Simulation summary

## HfMo2N3 [P63/mmc, hexagonal]
DFT-PBEsol results
electronic DOS in a window of about ±0.4 eV centered on the Fermi energy: 0.331 states/eV per atom
energy per atom referenced to the P-6m2 atomic arrangement: -20.34 meV atom⁻¹